Relaxed structures from a DFT study of Si at the Σ7 (111) twist grain boundary in fcc Cu

They can include metastable forms and reference structures, such as a clean host or a free molecule. Learned potentials proposed many of the starting structures, and made any amorphous part.

A periodic cell (Cu272Si), relaxed in r2SCAN with the first 42 atoms held:
273
Lattice="10.0342 5.7932 0 -10.0342 5.7932 0 0.9193 1.8469 27.0566" pbc="T T T"
Cu -2.649 2.04 0.041
Cu -4.966 2.892 0.038
Cu 1.723 2.892 0.038
Cu -0.711 3.716 0.015
Cu 5.978 3.716 0.015
Cu -7.898 6.226 0.034
Cu -1.209 6.226 0.034
Cu 5.481 6.226 0.034
Cu -5.994 7.833 0.041
Cu 0.696 7.833 0.041
Cu -1.621 8.685 0.038
Cu 2.634 9.509 0.015
Cu -0.296 1.278 0.087
Cu -3.052 4.601 0.088
Cu 3.637 4.601 0.088
Cu -5.489 5.315 0.107
Cu 1.201 5.315 0.107
Cu 7.89 5.315 0.107
Cu -3.64 7.071 0.087
Cu 3.049 7.071 0.087
Cu 0.293 10.394 0.088
Cu 1.228 2.668 24.914
Cu -2.705 5.989 24.91
Cu 3.984 5.988 24.91
Cu -4.551 7.746 24.891
Cu 2.138 7.746 24.891
Cu 8.828 7.746 24.891
Cu -2.117 8.461 24.914
Cu 4.572 8.461 24.914
Cu 0.64 11.782 24.91
Cu 3.565 3.552 24.982
Cu -0.69 4.374 24.962
Cu -5.063 5.232 24.956
Cu 1.626 5.232 24.956
Cu -6.964 6.836 24.963
Cu -0.274 6.836 24.963
Cu 6.415 6.836 24.963
Cu 0.22 9.345 24.982
Cu 6.91 9.345 24.982
Cu -4.034 10.167 24.962
Cu 2.655 10.167 24.962
Cu -1.718 11.024 24.956
Cu 2.634 1.784 2.12
Cu 0.252 2.629 2.112
Cu -2.137 3.432 2.109
Cu 4.552 3.432 2.109
Cu -4.52 4.263 2.135
Cu 2.17 4.263 2.135
Cu -6.938 5.095 2.116
Cu -0.249 5.094 2.116
Cu 6.441 5.095 2.116
Cu -9.314 5.94 2.131
Cu -2.625 5.94 2.131
Cu 4.065 5.94 2.131
Cu -5.02 6.748 2.134
Cu 1.67 6.747 2.134
Cu 8.359 6.747 2.134
Cu -0.71 7.577 2.12
Cu 5.979 7.577 2.12
Cu -3.093 8.422 2.112
Cu 3.597 8.422 2.112
Cu 1.208 9.226 2.109
Cu -1.175 10.056 2.135
Cu 1.202 1.51 4.184
Cu -1.184 2.333 4.182
Cu -3.572 3.157 4.185
Cu 3.118 3.157 4.185
Cu -5.965 3.991 4.184
Cu 0.724 3.99 4.184
Cu -1.668 4.814 4.181
Cu 5.021 4.814 4.181
Cu -4.053 5.644 4.191
Cu 2.636 5.644 4.192
Cu 9.325 5.644 4.191
Cu -6.446 6.469 4.186
Cu 0.243 6.468 4.187
Cu 6.933 6.468 4.186
Cu -2.143 7.304 4.183
Cu 4.547 7.304 4.185
Cu -4.529 8.127 4.182
Cu 2.161 8.127 4.182
Cu -0.227 8.95 4.185
Cu -2.621 9.784 4.184
Cu 1.677 10.607 4.18
Cu -0.232 1.226 6.248
Cu 1.68 2.879 6.249
Cu -0.711 3.708 6.246
Cu -3.1 4.533 6.249
Cu 3.59 4.533 6.25
Cu -7.878 6.19 6.245
Cu -1.189 6.19 6.245
Cu 5.501 6.19 6.245
Cu -3.576 7.021 6.247
Cu 3.114 7.02 6.249
Cu -5.965 7.845 6.25
Cu 0.725 7.844 6.248
Cu 7.414 7.844 6.249
Cu -1.666 8.673 6.248
Cu 5.024 8.674 6.249
Cu -4.057 9.503 6.247
Cu 2.635 9.503 6.247
Cu 0.245 10.327 6.247
Cu -5.487 5.363 6.25
Cu 1.203 5.361 6.251
Cu 7.891 5.363 6.25
Cu 0.24 2.603 8.309
Cu -2.147 3.426 8.315
Cu 4.541 3.426 8.318
Cu 2.157 4.248 8.315
Cu -4.534 4.25 8.315
Cu -6.917 5.086 8.311
Cu -0.23 5.084 8.308
Cu 6.458 5.085 8.31
Cu -2.624 5.909 8.305
Cu 4.067 5.91 8.305
Cu -5.007 6.74 8.315
Cu 1.683 6.737 8.312
Cu 8.371 6.738 8.315
Cu -7.398 7.562 8.313
Cu -0.709 7.562 8.309
Cu 5.979 7.563 8.311
Cu -3.106 8.397 8.311
Cu 3.586 8.399 8.314
Cu 1.199 9.219 8.311
Cu -1.188 10.043 8.31
Cu 0.722 11.702 8.303
Cu 1.186 1.5 10.354
Cu -1.196 2.328 10.388
Cu -3.585 3.131 10.384
Cu 3.107 3.126 10.396
Cu 0.722 3.977 10.376
Cu -1.657 4.806 10.361
Cu 5.031 4.806 10.363
Cu -4.055 5.612 10.371
Cu 2.639 5.612 10.365
Cu -6.424 6.46 10.384
Cu 0.264 6.458 10.376
Cu 6.95 6.46 10.379
Cu -2.153 7.292 10.355
Cu 4.533 7.293 10.361
Cu -4.542 8.122 10.393
Cu 2.151 8.118 10.383
Cu -0.238 8.925 10.382
Cu -2.621 9.773 10.375
Cu 4.069 9.777 10.386
Cu 1.687 10.596 10.355
Cu -0.707 11.408 10.365
Cu -3.028 4.477 12.412
Cu 3.651 4.481 12.412
Cu -7.898 6.226 12.363
Cu -1.18 6.236 12.385
Cu 5.503 6.244 12.386
Cu 3.069 6.949 12.407
Cu 9.757 6.949 12.409
Cu -3.597 6.96 12.389
Cu 2.658 9.503 12.447
Cu 0.304 10.27 12.41
Cu 1.628 2.866 12.46
Cu -0.682 3.716 12.457
Cu -5.465 5.346 12.499
Cu 1.223 5.329 12.463
Cu 7.912 5.336 12.462
Cu -5.962 7.826 12.508
Cu 0.723 7.837 12.478
Cu 7.413 7.839 12.481
Cu -1.713 8.666 12.456
Cu 4.978 8.67 12.458
Cu -4.027 9.527 12.454
Cu 0.263 1.658 14.643
Cu 2.641 2.387 14.604
Cu -1.76 3.268 14.586
Cu 0.693 4.079 14.573
Cu -3.687 4.98 14.626
Cu 3.033 4.956 14.637
Si -5.506 6.587 14.602
Cu 1.184 6.581 14.589
Cu 7.875 6.587 14.59
Cu -3.083 7.442 14.643
Cu 3.61 7.438 14.644
Cu -0.714 8.189 14.597
Cu 5.971 8.188 14.599
Cu -5.076 9.032 14.593
Cu 1.597 9.051 14.587
Cu -2.642 9.874 14.571
Cu 4.025 9.871 14.576
Cu -0.304 10.767 14.631
Cu -1.237 5.681 14.665
Cu 5.459 5.667 14.661
Cu 2.122 11.485 14.654
Cu -0.275 3.005 16.667
Cu 2.118 3.805 16.667
Cu -2.195 4.636 16.689
Cu 4.499 4.634 16.693
Cu -6.46 5.471 16.665
Cu 0.228 5.467 16.673
Cu 6.917 5.472 16.671
Cu -4.086 6.316 16.678
Cu 2.604 6.31 16.686
Cu 9.292 6.309 16.683
Cu -8.395 7.123 16.7
Cu -1.687 7.121 16.692
Cu 4.997 7.117 16.689
Cu -5.994 7.947 16.675
Cu 0.691 7.946 16.677
Cu 7.384 7.949 16.675
Cu -3.603 8.81 16.682
Cu 3.071 8.792 16.671
Cu -1.22 9.6 16.662
Cu 5.467 9.583 16.676
Cu 1.157 10.427 16.688
Cu 1.167 2.716 18.743
Cu -3.134 3.536 18.75
Cu 3.555 3.535 18.744
Cu -0.741 4.37 18.742
Cu 5.948 4.373 18.748
Cu -5.038 5.197 18.739
Cu 1.651 5.196 18.743
Cu -2.655 6.023 18.745
Cu 4.035 6.024 18.75
Cu -6.95 6.849 18.746
Cu -0.261 6.847 18.748
Cu 6.427 6.85 18.745
Cu -4.563 7.683 18.743
Cu 2.124 7.682 18.744
Cu 8.816 7.683 18.741
Cu -2.175 8.507 18.743
Cu 4.51 8.506 18.744
Cu 0.211 9.329 18.745
Cu 2.605 10.165 18.739
Cu -1.694 10.987 18.74
Cu 0.691 11.814 18.751
Cu -1.697 3.263 20.812
Cu 0.696 4.097 20.809
Cu -3.606 4.92 20.814
Cu 3.084 4.919 20.813
Cu -1.22 5.743 20.81
Cu 5.47 5.745 20.813
Cu -5.521 6.578 20.812
Cu 1.167 6.578 20.809
Cu 7.857 6.578 20.806
Cu -3.131 7.403 20.805
Cu 3.558 7.403 20.806
Cu 10.248 7.404 20.804
Cu -7.434 8.231 20.814
Cu -0.744 8.231 20.813
Cu 5.943 8.231 20.813
Cu -5.042 9.056 20.812
Cu 1.648 9.058 20.809
Cu -2.648 9.889 20.808
Cu 4.041 9.891 20.808
Cu -0.261 10.712 20.813
Cu 2.126 11.537 20.811
Cu -0.247 2.999 22.862
Cu 2.134 3.829 22.888
Cu -2.165 4.632 22.885
Cu 4.524 4.632 22.885
Cu 0.216 5.478 22.876
Cu 6.906 5.477 22.876
Cu -4.092 6.306 22.864
Cu 2.597 6.306 22.863
Cu -8.387 7.116 22.867
Cu -1.697 7.115 22.867
Cu 4.992 7.116 22.868
Cu -6.01 7.96 22.883
Cu 0.68 7.96 22.88
Cu 7.368 7.96 22.881
Cu -3.592 8.792 22.862
Cu 3.097 8.792 22.861
Cu -1.21 9.622 22.887
Cu 5.479 9.622 22.888
Cu 1.18 10.425 22.885
Cu 3.56 11.27 22.877
Cu -0.748 12.1 22.863

A periodic cell (Cu272Si), relaxed in r2SCAN with the first 42 atoms held:
273
Lattice="10.0342 5.7932 0 -10.0342 5.7932 0 0.9193 1.8469 27.0566" pbc="T T T"
Cu -2.649 2.04 0.041
Cu -4.966 2.892 0.038
Cu 1.723 2.892 0.038
Cu -0.711 3.716 0.015
Cu 5.978 3.716 0.015
Cu -7.898 6.226 0.034
Cu -1.209 6.226 0.034
Cu 5.481 6.226 0.034
Cu -5.994 7.833 0.041
Cu 0.696 7.833 0.041
Cu -1.621 8.685 0.038
Cu 2.634 9.509 0.015
Cu -0.296 1.278 0.087
Cu -3.052 4.601 0.088
Cu 3.637 4.601 0.088
Cu -5.489 5.315 0.107
Cu 1.201 5.315 0.107
Cu 7.89 5.315 0.107
Cu -3.64 7.071 0.087
Cu 3.049 7.071 0.087
Cu 0.293 10.394 0.088
Cu 1.228 2.668 24.914
Cu -2.705 5.989 24.91
Cu 3.984 5.988 24.91
Cu -4.551 7.746 24.891
Cu 2.138 7.746 24.891
Cu 8.828 7.746 24.891
Cu -2.117 8.461 24.914
Cu 4.572 8.461 24.914
Cu 0.64 11.782 24.91
Cu 3.565 3.552 24.982
Cu -0.69 4.374 24.962
Cu -5.063 5.232 24.956
Cu 1.626 5.232 24.956
Cu -6.964 6.836 24.963
Cu -0.274 6.836 24.963
Cu 6.415 6.836 24.963
Cu 0.22 9.345 24.982
Cu 6.91 9.345 24.982
Cu -4.034 10.167 24.962
Cu 2.655 10.167 24.962
Cu -1.718 11.024 24.956
Cu 2.636 1.785 2.12
Cu 0.255 2.631 2.112
Cu -2.134 3.434 2.11
Cu 4.555 3.434 2.109
Cu -4.517 4.265 2.134
Cu 2.172 4.264 2.135
Cu -6.936 5.096 2.116
Cu -0.246 5.096 2.116
Cu 6.444 5.096 2.116
Cu -9.312 5.942 2.13
Cu -2.622 5.941 2.131
Cu 4.068 5.941 2.131
Cu -5.017 6.749 2.133
Cu 1.672 6.748 2.134
Cu 8.362 6.749 2.135
Cu -0.708 7.579 2.12
Cu 5.982 7.579 2.12
Cu -3.09 8.424 2.112
Cu 3.6 8.424 2.112
Cu 1.211 9.227 2.109
Cu -1.172 10.057 2.135
Cu 1.207 1.514 4.185
Cu -1.178 2.336 4.183
Cu -3.566 3.16 4.186
Cu 3.124 3.16 4.185
Cu -5.96 3.994 4.183
Cu 0.73 3.995 4.185
Cu -1.663 4.818 4.182
Cu 5.027 4.817 4.181
Cu -4.048 5.647 4.191
Cu 2.642 5.647 4.192
Cu 9.331 5.646 4.192
Cu -6.441 6.472 4.186
Cu 0.249 6.472 4.187
Cu 6.938 6.471 4.187
Cu -2.137 7.307 4.185
Cu 4.553 7.306 4.184
Cu -4.524 8.13 4.182
Cu 2.166 8.13 4.181
Cu -0.221 8.954 4.186
Cu -2.615 9.787 4.185
Cu 1.682 10.611 4.18
Cu -0.222 1.23 6.249
Cu 1.687 2.886 6.248
Cu -0.702 3.713 6.246
Cu -3.092 4.539 6.25
Cu 3.598 4.537 6.248
Cu -5.479 5.368 6.25
Cu -7.87 6.195 6.246
Cu -1.179 6.195 6.245
Cu 5.509 6.194 6.245
Cu -3.567 7.025 6.247
Cu 3.121 7.025 6.248
Cu -5.957 7.849 6.249
Cu 7.424 7.848 6.249
Cu -1.657 8.678 6.249
Cu 5.032 8.678 6.247
Cu -4.048 9.506 6.248
Cu 2.642 9.507 6.243
Cu 0.255 10.331 6.25
Cu 1.211 5.369 6.253
Cu 7.9 5.367 6.251
Cu 0.734 7.85 6.251
Cu 0.252 2.61 8.31
Cu -2.134 3.434 8.314
Cu 4.554 3.432 8.316
Cu -4.523 4.257 8.315
Cu 2.167 4.257 8.313
Cu -6.908 5.092 8.309
Cu -0.217 5.092 8.311
Cu 6.471 5.092 8.312
Cu -2.608 5.917 8.306
Cu 4.078 5.914 8.303
Cu -4.994 6.747 8.311
Cu 1.695 6.748 8.32
Cu 8.384 6.746 8.316
Cu -7.39 7.572 8.31
Cu -0.697 7.568 8.311
Cu 5.993 7.57 8.309
Cu -3.091 8.403 8.313
Cu 3.598 8.404 8.311
Cu 1.212 9.227 8.317
Cu -1.177 10.051 8.311
Cu 0.736 11.708 8.31
Cu 1.201 1.509 10.362
Cu -1.183 2.338 10.387
Cu -3.571 3.141 10.384
Cu 3.117 3.148 10.389
Cu 0.733 3.984 10.378
Cu -1.644 4.815 10.365
Cu 5.045 4.811 10.366
Cu -4.039 5.621 10.365
Cu 2.648 5.623 10.369
Cu -6.41 6.488 10.368
Cu 0.275 6.467 10.382
Cu 6.97 6.467 10.382
Cu -2.145 7.298 10.364
Cu 4.558 7.284 10.351
Cu -4.523 8.131 10.39
Cu 2.167 8.131 10.396
Cu -0.24 8.931 10.378
Cu -2.611 9.782 10.38
Cu 4.076 9.779 10.378
Cu 1.706 10.609 10.37
Cu -0.69 11.413 10.37
Cu -3.031 4.495 12.414
Cu 3.671 4.509 12.419
Cu -7.855 6.244 12.393
Cu -1.168 6.249 12.391
Cu 5.533 6.25 12.391
Cu -3.619 6.955 12.408
Cu 3.088 6.97 12.415
Cu 9.77 6.96 12.405
Si 2.672 9.522 12.438
Cu 0.349 10.279 12.423
Cu 1.64 2.878 12.459
Cu -0.678 3.728 12.457
Cu -5.476 5.34 12.459
Cu 1.239 5.335 12.467
Cu 7.94 5.329 12.467
Cu 0.741 7.842 12.48
Cu -5.962 7.86 12.483
Cu 7.419 7.852 12.479
Cu -1.701 8.67 12.457
Cu 4.967 8.677 12.453
Cu -4.019 9.519 12.459
Cu 1.606 9.056 14.547
Cu 4.007 9.862 14.547
Cu 0.251 1.643 14.65
Cu 2.622 2.394 14.603
Cu -1.757 3.25 14.587
Cu 0.674 4.073 14.574
Cu 3.008 4.946 14.638
Cu -3.681 4.951 14.633
Cu -5.512 6.585 14.591
Cu 1.161 6.57 14.602
Cu 7.856 6.579 14.589
Cu -3.087 7.434 14.647
Cu -0.722 8.187 14.6
Cu 5.961 8.177 14.597
Cu -5.095 9.047 14.591
Cu -2.667 9.868 14.571
Cu -0.339 10.752 14.636
Cu -1.253 5.671 14.663
Cu 5.438 5.671 14.663
Cu 3.598 7.405 14.677
Cu 2.093 11.496 14.684
Cu -0.285 2.997 16.672
Cu 2.106 3.798 16.669
Cu -2.203 4.626 16.691
Cu 4.488 4.627 16.694
Cu -6.47 5.458 16.668
Cu 0.213 5.458 16.678
Cu 6.908 5.459 16.671
Cu -4.094 6.302 16.684
Cu 2.592 6.299 16.695
Cu 9.286 6.303 16.687
Cu -8.39 7.118 16.7
Cu -1.699 7.113 16.691
Cu 4.994 7.112 16.7
Cu -6.006 7.943 16.679
Cu 0.689 7.947 16.666
Cu 7.373 7.941 16.677
Cu -3.625 8.788 16.669
Cu 3.061 8.791 16.667
Cu -1.236 9.589 16.665
Cu 5.447 9.588 16.655
Cu 1.146 10.417 16.686
Cu 1.159 2.709 18.744
Cu -3.144 3.53 18.743
Cu 3.546 3.531 18.748
Cu -0.75 4.364 18.746
Cu 5.941 4.363 18.743
Cu -5.045 5.187 18.738
Cu 1.643 5.189 18.745
Cu -2.659 6.016 18.749
Cu -6.956 6.841 18.746
Cu -0.267 6.845 18.743
Cu 6.422 6.842 18.748
Cu -4.57 7.676 18.742
Cu 2.118 7.679 18.742
Cu 8.808 7.677 18.744
Cu -2.184 8.501 18.74
Cu 4.504 8.502 18.74
Cu 0.204 9.324 18.744
Cu 2.597 10.158 18.744
Cu -1.7 10.982 18.741
Cu 0.686 11.808 18.75
Cu 4.029 6.016 18.753
Cu -1.704 3.26 20.811
Cu 0.691 4.094 20.809
Cu -3.611 4.915 20.812
Cu 3.078 4.916 20.815
Cu -1.224 5.741 20.81
Cu 5.465 5.74 20.812
Cu -5.526 6.574 20.807
Cu 1.162 6.575 20.808
Cu 7.852 6.574 20.809
Cu -3.135 7.4 20.804
Cu 3.553 7.4 20.805
Cu 10.243 7.4 20.805
Cu -7.44 8.227 20.813
Cu -0.75 8.228 20.811
Cu 5.939 8.228 20.812
Cu -5.048 9.053 20.81
Cu 1.642 9.054 20.811
Cu -2.653 9.886 20.807
Cu 4.036 9.886 20.808
Cu -0.266 10.708 20.813
Cu 2.121 11.534 20.813
Cu -0.25 2.997 22.861
Cu 2.131 3.827 22.888
Cu -2.168 4.63 22.884
Cu 4.521 4.63 22.885
Cu 0.213 5.476 22.876
Cu 6.903 5.475 22.876
Cu -4.095 6.304 22.863
Cu 2.594 6.305 22.864
Cu -8.389 7.113 22.868
Cu -1.7 7.114 22.867
Cu 4.989 7.113 22.867
Cu -6.013 7.957 22.881
Cu 0.677 7.958 22.881
Cu 7.366 7.957 22.881
Cu -3.595 8.79 22.861
Cu 3.095 8.79 22.862
Cu -1.213 9.62 22.887
Cu 5.477 9.62 22.888
Cu 1.177 10.423 22.886
Cu 3.558 11.268 22.876
Cu -0.75 12.097 22.863

A periodic cell (Cu272Si), relaxed in r2SCAN with the first 42 atoms held:
273
Lattice="10.0342 5.7932 0 -10.0342 5.7932 0 0.9193 1.8469 27.0566" pbc="T T T"
Cu -2.649 2.04 0.041
Cu -4.966 2.892 0.038
Cu 1.723 2.892 0.038
Cu -0.711 3.716 0.015
Cu 5.978 3.716 0.015
Cu -7.898 6.226 0.034
Cu -1.209 6.226 0.034
Cu 5.481 6.226 0.034
Cu -5.994 7.833 0.041
Cu 0.696 7.833 0.041
Cu -1.621 8.685 0.038
Cu 2.634 9.509 0.015
Cu -0.296 1.278 0.087
Cu -3.052 4.601 0.088
Cu 3.637 4.601 0.088
Cu -5.489 5.315 0.107
Cu 1.201 5.315 0.107
Cu 7.89 5.315 0.107
Cu -3.64 7.071 0.087
Cu 3.049 7.071 0.087
Cu 0.293 10.394 0.088
Cu 1.228 2.668 24.914
Cu -2.705 5.989 24.91
Cu 3.984 5.988 24.91
Cu -4.551 7.746 24.891
Cu 2.138 7.746 24.891
Cu 8.828 7.746 24.891
Cu -2.117 8.461 24.914
Cu 4.572 8.461 24.914
Cu 0.64 11.782 24.91
Cu 3.565 3.552 24.982
Cu -0.69 4.374 24.962
Cu -5.063 5.232 24.956
Cu 1.626 5.232 24.956
Cu -6.964 6.836 24.963
Cu -0.274 6.836 24.963
Cu 6.415 6.836 24.963
Cu 0.22 9.345 24.982
Cu 6.91 9.345 24.982
Cu -4.034 10.167 24.962
Cu 2.655 10.167 24.962
Cu -1.718 11.024 24.956
Cu 2.637 1.788 2.12
Cu 0.254 2.633 2.112
Cu -2.134 3.436 2.109
Cu 4.555 3.436 2.109
Cu -4.517 4.267 2.135
Cu 2.172 4.266 2.135
Cu -6.936 5.098 2.116
Cu -0.246 5.098 2.116
Cu 6.444 5.098 2.116
Cu -9.311 5.943 2.13
Cu -2.622 5.944 2.131
Cu 4.068 5.943 2.131
Cu -5.017 6.751 2.134
Cu 1.672 6.751 2.134
Cu 8.361 6.752 2.134
Cu -0.708 7.581 2.12
Cu 5.981 7.581 2.121
Cu -3.09 8.426 2.112
Cu 3.599 8.426 2.111
Cu 1.21 9.23 2.109
Cu -1.173 10.06 2.134
Cu 1.207 1.517 4.184
Cu -1.179 2.341 4.182
Cu -3.567 3.164 4.186
Cu 3.123 3.164 4.185
Cu -5.961 3.998 4.184
Cu 0.729 3.998 4.184
Cu -1.664 4.822 4.182
Cu 5.027 4.821 4.181
Cu -4.049 5.651 4.191
Cu 2.641 5.65 4.191
Cu 9.33 5.651 4.19
Cu -6.441 6.475 4.186
Cu 0.248 6.475 4.186
Cu 6.938 6.475 4.187
Cu -2.138 7.311 4.184
Cu 4.552 7.311 4.184
Cu -4.524 8.134 4.182
Cu 2.165 8.134 4.182
Cu -0.222 8.957 4.186
Cu -2.615 9.79 4.184
Cu 1.681 10.615 4.181
Cu -0.224 1.237 6.247
Cu -2.612 2.062 6.249
Cu 1.687 2.89 6.247
Cu -0.703 3.72 6.247
Cu -3.093 4.545 6.249
Cu 3.597 4.544 6.248
Cu -7.871 6.201 6.246
Cu -1.181 6.201 6.247
Cu 5.508 6.201 6.244
Cu -3.569 7.03 6.247
Cu 3.12 7.031 6.247
Cu -5.958 7.855 6.249
Cu 0.732 7.855 6.25
Cu -1.658 8.683 6.249
Cu 5.03 8.684 6.249
Cu -4.048 9.512 6.247
Cu 2.64 9.513 6.247
Cu 0.252 10.337 6.248
Cu -5.481 5.373 6.251
Cu 1.209 5.374 6.251
Cu 7.9 5.372 6.251
Cu 0.25 2.617 8.308
Cu -2.136 3.442 8.312
Cu 4.552 3.44 8.314
Cu -4.526 4.263 8.315
Cu 2.165 4.262 8.31
Cu -6.911 5.098 8.313
Cu -0.219 5.101 8.313
Cu 6.47 5.098 8.309
Cu -2.613 5.924 8.305
Cu 4.077 5.923 8.302
Cu -4.998 6.752 8.313
Cu 1.692 6.754 8.316
Cu 8.382 6.753 8.313
Cu -7.39 7.577 8.311
Cu -0.699 7.576 8.315
Cu 5.99 7.577 8.309
Cu -3.095 8.409 8.311
Cu 3.594 8.411 8.312
Cu 1.207 9.234 8.315
Cu -1.178 10.055 8.313
Cu 0.733 11.715 8.305
Cu 1.2 1.515 10.357
Cu -1.183 2.348 10.383
Cu 3.118 3.148 10.386
Cu -3.569 3.152 10.381
Cu 0.734 3.994 10.376
Cu -1.644 4.827 10.364
Cu 5.044 4.824 10.362
Cu -4.041 5.63 10.366
Cu 2.648 5.625 10.358
Cu -6.414 6.476 10.378
Cu 0.279 6.48 10.389
Cu 6.966 6.478 10.377
Cu -2.142 7.308 10.361
Cu 4.55 7.308 10.354
Cu -4.527 8.137 10.386
Cu 2.163 8.141 10.393
Cu -0.225 8.941 10.39
Cu -2.612 9.787 10.376
Cu 4.073 9.786 10.388
Cu 1.703 10.614 10.37
Cu -0.696 11.425 10.361
Cu -3.021 4.508 12.413
Cu 3.67 4.505 12.413
Cu -7.858 6.275 12.386
Cu -1.165 6.262 12.392
Cu 5.532 6.259 12.388
Cu -3.611 6.969 12.403
Cu 3.104 6.955 12.382
Cu 9.769 6.978 12.399
Cu 4.997 8.685 12.447
Cu 0.308 10.314 12.399
Cu 1.644 2.896 12.456
Cu -0.676 3.739 12.456
Cu -5.458 5.345 12.464
Cu 1.24 5.346 12.467
Cu 7.925 5.343 12.463
Cu -5.955 7.859 12.481
Cu 0.744 7.866 12.499
Cu 7.426 7.861 12.479
Cu -1.712 8.68 12.456
Cu -4.025 9.528 12.455
Cu 2.655 9.525 12.5
Cu 0.258 1.627 14.648
Cu 2.62 2.361 14.595
Cu -1.751 3.245 14.587
Cu 0.68 4.068 14.572
Cu -3.671 4.945 14.636
Cu 3.007 4.935 14.634
Cu -5.511 6.572 14.591
Cu 1.174 6.582 14.599
Cu 7.861 6.574 14.589
Cu -3.075 7.432 14.644
Cu 3.579 7.429 14.64
Cu -0.711 8.196 14.6
Cu 5.963 8.17 14.597
Cu -5.097 9.038 14.587
Si 1.587 9.035 14.6
Cu -2.671 9.871 14.57
Cu 4.033 9.856 14.577
Cu -0.329 10.735 14.636
Cu 2.097 11.426 14.648
Cu -1.243 5.669 14.662
Cu 5.425 5.671 14.656
Cu -0.282 2.989 16.67
Cu 2.107 3.785 16.665
Cu -2.199 4.62 16.692
Cu 4.492 4.62 16.69
Cu -6.461 5.467 16.681
Cu 0.217 5.451 16.676
Cu 6.902 5.459 16.667
Cu -4.09 6.298 16.683
Cu 2.602 6.279 16.696
Cu 9.284 6.299 16.686
Cu -8.387 7.102 16.687
Cu -1.697 7.106 16.692
Cu 4.988 7.11 16.688
Cu -6.007 7.94 16.675
Cu 0.687 7.938 16.673
Cu 7.375 7.938 16.676
Cu -3.628 8.78 16.667
Cu 3.06 8.782 16.664
Cu -1.254 9.589 16.679
Cu 5.456 9.585 16.667
Cu 1.144 10.411 16.684
Cu 1.159 2.703 18.739
Cu -3.141 3.525 18.747
Cu 3.546 3.527 18.746
Cu -0.749 4.359 18.746
Cu 5.943 4.36 18.742
Cu -5.044 5.184 18.743
Cu 1.643 5.183 18.745
Cu -2.66 6.011 18.75
Cu -6.959 6.84 18.748
Cu -0.267 6.84 18.743
Cu 6.421 6.84 18.744
Cu -4.572 7.671 18.74
Cu 2.118 7.673 18.743
Cu 8.807 7.673 18.744
Cu -2.186 8.495 18.744
Cu 4.503 8.497 18.736
Cu 0.203 9.32 18.746
Cu 2.596 10.153 18.742
Cu -1.701 10.981 18.743
Cu 0.686 11.804 18.745
Cu 4.032 6.012 18.752
Cu -1.703 3.257 20.812
Cu 0.691 4.089 20.808
Cu -3.61 4.911 20.815
Cu 3.079 4.912 20.815
Cu -1.224 5.738 20.81
Cu 5.467 5.737 20.812
Cu -5.527 6.57 20.807
Cu 1.163 6.572 20.809
Cu 7.852 6.572 20.809
Cu -3.136 7.396 20.805
Cu 3.554 7.397 20.805
Cu 10.244 7.396 20.803
Cu -7.44 8.225 20.813
Cu -0.749 8.225 20.813
Cu 5.938 8.224 20.811
Cu -5.047 9.05 20.809
Cu 1.643 9.05 20.815
Cu -2.652 9.883 20.808
Cu 4.036 9.882 20.807
Cu -0.265 10.706 20.814
Cu 2.121 11.529 20.811
Cu -0.25 2.995 22.861
Cu 2.132 3.825 22.888
Cu -2.167 4.629 22.885
Cu 4.522 4.628 22.885
Cu 0.213 5.473 22.876
Cu 6.903 5.474 22.876
Cu -4.095 6.303 22.863
Cu 2.594 6.303 22.863
Cu -8.389 7.112 22.867
Cu -1.699 7.112 22.867
Cu 4.99 7.112 22.867
Cu -6.012 7.956 22.881
Cu 0.677 7.956 22.882
Cu 7.366 7.957 22.881
Cu -3.594 8.789 22.861
Cu 3.096 8.788 22.862
Cu -1.212 9.619 22.888
Cu 5.477 9.618 22.887
Cu 1.177 10.422 22.887
Cu 3.559 11.267 22.876
Cu -0.75 12.097 22.863
